With HSE06-D3(BJ)//r2SCAN+rVV10 with a CCSD(T) cluster correction, we obtain for the etch step (*Si)(*SiH)2SiCl + HCl(g) → (*SiH)2SiCl2 + *SiH (HCl breaking the Si-Si back bond) on Si(110), with one H on each top Si atom (1.25 nm² cell) (remark: not checked against measurements) an adsorption energy E_ads before reaction (negative = exothermic) of -0.17 eV and a reaction energy from separated reactants to product of -0.39 eV.
Calculations on an F atom (bonded to C; one of 6 alike) of intact adsorbed hexafluoroacetylacetone (enol) on bare Pnma-NiSi(010) (shortest cell edge along b) (coverage 0.89 per nm²) with r2SCAN+rVV10 (remark: the thin slab distorts; the surface is metastable, as it has a lower form) yield a F-C bond distance of 1.34 Å and a height above the topmost non-hydrogen atom of the adsorbate-free surface of 3.2 Å.
Calculations on a single Mo adatom on the Ru(0001) surface alloy with 25 at.% In in the outermost layer with RPBE (remark: not checked against measurements; the added element's arrangement is assumed) yield an adatom migration barrier for hopping in the most favorable direction of 1.968 eV and a surface exchange barrier of 2.060 eV.
Calculations on HfF4 adsorbed on dried amorphous SiO2, with strained, exposed Si and 1.4 free OH per nm² (coverage 0.69 per nm², intact) with r2SCAN+rVV10 (remark: this method missed its lab check; partly dissociated, with a bond stretched by over 18%; one small patch, and a learned potential made the glass; the surface is metastable, as it has a lower form; at best metastable, as a reacted form is lower in r2SCAN+rVV10) yield an adsorption energy E_ads (negative = exothermic) of -2.63 eV.
Calculations on Co(W) in cubic W in Pm-3n, #223 (the lowest of the inequivalent sites) with RPBE on r2SCAN geometries yield a local magnetic moment on Co of 0.57 Bohr magnetons.
With r2SCAN ΔSCF, we obtain for an In atom (neighbours O at 2.07, 2.16, 2.20, 2.27, 2.27 and 2.31 Å; nearest metal Ga at 2.99 Å) in amorphous InGaZnO4 with a low mass density of 4.75 g cm⁻³ (defect-free, quenched sample 5) (remark: not checked against measurements; a learned potential made the glass) a ΔEB(In 3d) with respect to the pristine-film In average of -0.14 eV.
Calculations on rhombohedral Nb2Be17 in R-3m, #166 (r2SCAN structure) with r2SCAN + spin-orbit coupling yield a ballistic conductance per unit area across the (0001) plane of 0.515 ×10¹⁵ S/m², a ballistic conductance per unit area across the (10-10) plane of 0.482 ×10¹⁵ S/m², a ballistic conductance per unit area across the (11-20) plane of 0.479 ×10¹⁵ S/m² and a ballistic conductance per unit area across the (10-11) plane of 0.498 ×10¹⁵ S/m².
Calculations on randomly placed Al vacancies in Re2Al in I4/mmm (6.2 per 100 lattice sites, or 19% of the Al sites) with r2SCAN on PBEsol geometries (remark: a cell changed shape, which a film might not allow) yield an estimated relative weight of Al states in the Fermi-level PDOS of 1 % and an estimated relative weight of Re states in the Fermi-level PDOS of 99 %.
With r2SCAN ΔSCF, we obtain for an In atom (neighbours O at 2.08, 2.12, 2.18 and 2.31 Å; H at 1.80 Å; nearest metal In at 3.17 Å; 1.8 Å from the defect) at an O vacancy holding one H (charge -1; as H on metal; the missing O was bonded to 4 In; nearest metals In at 2.2 Å, In at 2.4 Å, In at 2.5 Å, In at 2.6 Å and In at 2.6 Å) in amorphous oxide with a metal composition of In:Ga:Zn = 10:1:1 (remark: not checked against measurements; a learned potential made the glass; it may ionize in a larger cell; metals trap two of the electrons, and in HSE06 such forms are almost never as stable as charge +1; without the cell's charged background, about 0.2 eV higher per unit of positive charge) a ΔEB(In 3d) with respect to the pristine-film In average of 0.20 eV.
With ωB97M-V//ωB97X-D3(BJ), we obtain for the gas-phase dissociative ionization e⁻ + SiF2(NHMe) → SiF(NHMe) + F⁺ + 2 e⁻ (remark: not checked against measurements) a thermochemical threshold at 0 K of 21.75 eV.
Calculations on H diffusion in bulk fcc Ag with RPBE (remark: the same calculation in r2SCAN missed its lab check) yield a migration barrier of the interstitial H of 0.14 eV.
With RPBE//rev-vdW-DF2, we obtain for the reaction MoO2F2(g) + (CH3)2NNH2(g) → Mo(s) + 2 HCN(g) + 2 H2O(g) + 2 HF(g) (remark: this method missed its lab check, putting depositions too far uphill) a ΔE_elec of reaction of 3.21 eV, a free energy of reaction, ΔGr, at 200 °C and a partial pressure of 1 bar for each gas of 0.15 eV, a free energy of reaction, ΔGr, at 300 °C and a partial pressure of 1 bar for each gas of -0.44 eV and a free energy of reaction, ΔGr, at 400 °C and a partial pressure of 1 bar for each gas of -1.02 eV.
Calculations on the gas-phase reaction NbCl5 + NH3 → NbCl4(NH2) + HCl with r2SCAN-D4//PBE0-D3(BJ) (remark: not checked against measurements) yield a ΔH(298 K) of reaction of 25.2 kJ mol⁻¹.
Calculations on the aqueous conversion of [Co(SO4)2(H2O)4]²⁻ (octahedral, quartet, ligand bound by 2 sulfuryl O) to [Co(SO4)2(H2O)3]²⁻ (square pyramidal, quartet, ligand bound by 2 sulfuryl O) (balanced by liquid water; ligand, in any protonation state: sulfate) with LC-ωPBE-D3(BJ)/SMD//B3LYP-D4 with no outer waters (remark: not checked against measurements) yield a standard Gibbs energy change at 25 °C of 12.8 kJ mol⁻¹.
Calculations on Si-terminated IrSi(011) slab (axes b < a < c) carrying adsorbed CH3CH2CH3 with r2SCAN+rVV10//rev-vdW-DF2 (remark: the same calculation in rev-vdW-DF2 missed its lab check) yield an E_ads (negative if bound) of -0.40 eV and a ΔE_form (ref. CH4(g) and H2(g)) of 1.11 eV.
With r²SCAN, we obtain for an In atom (bonded to 5 O; to 6 O without the defect; 3.67 Å from the defect) at an O vacancy holding two H (charge 0; as two H on metals; the missing O was bonded to 1 In, 1 Ga and 2 Zn; nearest metals Ga at 1.8 Å, Zn at 1.8 Å, Zn at 2.5 Å, In at 2.9 Å and Zn at 3.5 Å) in amorphous oxide with a metal composition of In:Ga:Zn = 1:3:6 (remark: such values missed their lab check, which had only other elements; a learned potential made the glass; includes a lasting rearrangement of the glass) a ¹¹⁵In quadrupole coupling C_Q (eQV_zz/h) of 252 MHz and a ηQ of 0.46.
Calculations on the reaction Al(CH3)2Cl* + IrF6* → Al(CH3)2ClF* + IrF5* on Al/Ir-terminated IrAl(110) with harmonic transition-state theory on optB88-vdW//rev-vdW-DF2 (remark: the same calculation in rev-vdW-DF2 missed its lab check on barriers; the surface itself rearranges; further bonds break past the saddle) yield a log10 of the forward rate constant in s⁻¹ at 200 °C, per site at unit coverages of 8.1, a log10 of the forward rate constant in s⁻¹ at 300 °C, per site at unit coverages of 8.9 and a log10 of the forward rate constant in s⁻¹ at 400 °C, per site at unit coverages of 9.5.
With rev-vdW-DF2, we obtain for splitting of chemisorbed SiHCl2 into adsorbed SiCl2 and a hydrogen adatom on Si-terminated C54-type TiSi2(111) a length of the breaking Si-H bond in the transition state of 3.74 Å, an imaginary frequency of the transition state (magnitude, rigid slab) of 244 1/cm, a net Bader charge of the adsorbate at the transition state of -0.84 e and a ZPE difference between transition state and initial state of -0.07 eV.
Calculations on interstitial Zn in wurtzite AlN in P63mc (neutral, 1e20 defects/cm³, averaged over directions) with PBEsol (partly with r2SCAN force constants) + T-matrix and Boltzmann transport (remark: the same calculation in r2SCAN missed its lab check) yield a decrease in the lattice contribution to the thermal conductivity at 300 K of 67 % and a 1/κ_defective − 1/κ_pristine at 300 K of 6.5 m K/kW.
With r2SCAN-D4//ωB97X-D3(BJ), we obtain for the gas-phase dissociative ionization e⁻ + MnCp(NH2) → Mn(NH2)⁺ + Cp + 2 e⁻ (remark: not checked against measurements) a thermochemical threshold at 0 K of 10.30 eV.
Calculations on heavily doped InAs (F-43m) with 3.7% substitution of In by Sn ([Sn] = 6.6×10²⁰ cm⁻³) (periodic array of neutral dopants, at the undoped r2SCAN+rVV10 lattice) with r²SCAN (remark: the same calculation in HSE06 missed its lab check) yield a Δm*_opt/m*_opt due to SOC (rigid-band undoped host, same electron count) of 0.0 %.
Calculations on Ti(i) in orthorhombic HfO2 in Pca21, #29 (in the lowest form on its migration path) with PBEsol (remark: depends on the cell's size; the supercell may bias an open shell's anisotropy; not checked against measurements) yield a minimum eigenvalue of the elastic dipole tensor P(q = +2), electron chemical potential at the VBM (positive for a defect that expands the host) of 17.5 eV, a second-largest principal value of the elastic dipole tensor Pij at q = +2 with the Fermi level at the valence band edge (positive sign for expansion) of 19.1 eV and a maximum principal elastic dipole, charge +2, EF − E_VBM = 0 (positive for expansion) of 28.7 eV.
Calculations on Ir(Si) in β-Si3N4 in P63/m, #176 (net spin 2 μB at charge -1 and 1 μB at charge -2) with HSE06 (remark: the spin is unsure; such values missed their lab check) yield a reorganisation energy λ for q = -1, starting at the q = -2 equilibrium geometry of 0.84 eV, a Huang-Rhys parameter for charge state -1, from the relaxed geometry of charge state -2 of 35, a 1D effective phonon energy ħΩ, charge -1, -1/-2 CCD of 19 meV, a reorganisation energy λ for q = -2, starting at the q = -1 equilibrium geometry of 0.82 eV, a Huang-Rhys parameter for charge state -2, from the relaxed geometry of charge state -1 of 27 and a 1D effective phonon energy ħΩ, charge -2, -1/-2 CCD of 24 meV.
With ωB97M-V/SMD//B3LYP-D4, we obtain for transition state 2 of the aqueous Si(NH2)2F-NHSiH3 + HCl reaction (Si-N cleavage, silicon nitride cluster model) (3 further explicit waters, etchant at 1 mol/L, its parts already together, associative path; at this point: H transfer) a WBI of the Si–N bond to the leaving group of 0.81, an intrinsic atomic orbital partial charge on the central silicon atom of 1.82 e and an IAO partial charge of the leaving nitrogen atom of -1.18 e.